The reaction 1/2 H2(g) → H(surface) on H-saturated Ge(110) (one H bonded to each top Ge atom) after 1.5 H per nm² has been adsorbed (1.36 nm² surface cell) was studied in RPBE//r2SCAN+rVV10 (remark: r2SCAN+rVV10 missed its lab check on metals; a rebuilt layer, which a real surface needn't reach), where its cumulative average reaction energy up to this coverage, starting from zero equals 0.36 eV.
The reaction O(surface) + H2S(g) → S(surface) + H2O(g) on initially bare tetragonal SrTiO3(001), SrO-ended, after replacing 7.4 O per nm² by S (1.21 nm² surface cell) was studied in rev-vdW-DF2//r2SCAN+rVV10 (remark: not checked against measurements; a rebuilt layer, which a real surface needn't reach), where its cumulative average reaction energy up to this coverage, starting from zero equals -0.20 eV and its mean energy of reaction for raising the coverage from 5.0 per nm² to this value equals 0.73 eV.
The reaction Br(g) → Br(surface) on initially bare CoSi2(111), ending in a Si-Co-Si trilayer, after adsorbing 16.4 Br per nm² (1.10 nm² cell) was studied in rev-vdW-DF2//r2SCAN+rVV10 (remark: not checked against measurements; a rebuilt layer, which a real surface needn't reach; r2SCAN+rVV10's magnetism here may be an artefact), where its cumulative average reaction energy up to this coverage, starting from zero equals -2.33 eV.
Within HSE06//r2SCAN+rVV10, the reaction N(surface) + 3/2 F2(g) → 3 F(surface) + 1/2 N2(g) on GaN(10-10) whose top Ga and N atoms bear one F and one H respectively, with 3 F substituted for each of 2.0 N per nm² (0.99 nm² surface cell) (remark: not checked against measurements; a rebuilt layer, which a real surface needn't reach) is found to have a cumulative average reaction energy up to this coverage, starting from zero of -8.60 eV.
The reaction OH(surface) + 1/2 F2(g) → F(surface) + 1/2 O2(g) + 1/2 H2(g) on hydroxyl-terminated MgO(111) slab with 13.1 bridging OH per nm², modified by substituting F for 6.6 OH per nm² (0.92 nm² surface cell) was studied in HSE06//r2SCAN+rVV10 (remark: not checked against measurements), where its cumulative average reaction energy up to this coverage, starting from zero equals -1.16 eV.
Within r2SCAN+rVV10, the reaction NH2(surface) + 1/2 Cl2(g) → Cl(surface) + 1/2 N2(g) + H2(g) on β-Si3N4(10-10) with 4.5 NH2 per nm² and 4.5 NH per nm², after exchanging 4.5 NH2 per nm² for Cl (1.32 nm² surface cell) (remark: not checked against measurements) is found to have a cumulative average reaction energy up to this coverage, starting from zero of -0.15 eV.
Within r2SCAN+rVV10, the reaction O(surface) + Cl2(g) → 2 Cl(surface) + 1/2 O2(g) on initially bare rutile GeO2(110), after replacing 1.9 O per nm² by 2 Cl each (1.07 nm² cell) (remark: not checked against measurements; sensitive to the slab's thickness) is found to have a cumulative average reaction energy up to this coverage, starting from zero of -0.69 eV.
Within r2SCAN+rVV10, the reaction HI(g) → I(surface) + 1/2 H2(g) on initially bare Ru(0001), after adsorbing 1.3 I per nm² (0.76 nm² cell) (remark: this method missed its lab check) is found to have a cumulative average reaction energy up to this coverage, starting from zero of -2.70 eV.
Within RPA@PBEsol//r2SCAN+rVV10, the reaction 1/2 I2(g) → I(surface) on initially bare Si(100), with buckled dimers (p(2×2)), after adsorbing 6.8 I per nm² (1.18 nm² cell) (remark: r2SCAN+rVV10 missed its lab check on metals) is found to have a cumulative average reaction energy up to this coverage, starting from zero of -1.83 eV.
The reaction 1/2 S2(g) → S(surface) on TiN(100) surface carrying 2.8 adsorbed sulfur atoms per nm², with no adsorbates beforehand (0.71 nm² surface cell) was studied in rev-vdW-DF2//r2SCAN+rVV10 (remark: not checked against measurements; a rebuilt layer, which a real surface needn't reach), where its cumulative average reaction energy up to this coverage, starting from zero equals -1.34 eV and its mean energy of reaction for raising the coverage from 1.4 per nm² to this value equals -1.17 eV.
Within (RPA+rSE)@PBEsol//r2SCAN+rVV10, the reaction O(surface) + 2 HCl(g) → 2 Cl(surface) + H2O(g) on surface obtained from clean α-Al2O3(0001) by exchanging 2.9 O/nm² for 2 Cl apiece (1.37 nm² surface cell) (remark: not checked against measurements; a rebuilt layer, which a real surface needn't reach) is found to have a cumulative average reaction energy up to this coverage, starting from zero of -1.46 eV.
Within rev-vdW-DF2//r2SCAN+rVV10, the reaction O(surface) + H2S(g) → S(surface) + H2O(g) on initially bare α-quartz SiO2(0001), closed by siloxane bridges, after replacing 0.7 O per nm² by S (1.44 nm² surface cell) (remark: not checked against measurements) is found to have a cumulative average reaction energy up to this coverage, starting from zero of 1.56 eV.
The reaction O(surface) + H2S(g) → S(surface) + H2O(g) on initially bare rutile TiO2(110), after replacing 5.2 O per nm² by S (1.15 nm² surface cell) was studied in r2SCAN+rVV10 (remark: not checked against measurements; sensitive to the slab's thickness), where its cumulative average reaction energy up to this coverage, starting from zero equals 0.66 eV and its mean energy of reaction for raising the coverage from 3.5 per nm² to this value equals 0.75 eV.
The reaction O(surface) + 1/2 S2(g) → S(surface) + 1/2 O2(g) on bixbyite-structure Y2O3(111) slab, originally clean, partially S-exchanged (0.5 O per nm² replaced) (1.94 nm² surface cell) was studied in RPBE//r2SCAN+rVV10 (remark: not checked against measurements), where its cumulative average reaction energy up to this coverage, starting from zero equals 1.44 eV.
Within r2SCAN+rVV10, the reaction H2O(g) → O(surface) + H2(g) on reconstructed C54 TiSi2(001) slab with 7.7 O per nm² adsorbed (1.57 nm² surface cell) (remark: not checked against measurements; a rebuilt layer, which a real surface needn't reach) is found to have a cumulative average reaction energy up to this coverage, starting from zero of -1.74 eV.
Within RPBE//r2SCAN+rVV10, the reaction H2O(g) → O(surface) + H2(g) on bare Rh(111) following oxygen adsorption, 1.3 × 10¹⁴ cm⁻² O added (0.75 nm² surface cell) (remark: r2SCAN+rVV10 missed its lab check; its electronic state is in doubt; r2SCAN+rVV10's magnetism here may be an artefact) is found to have a cumulative average reaction energy up to this coverage, starting from zero of 0.62 eV.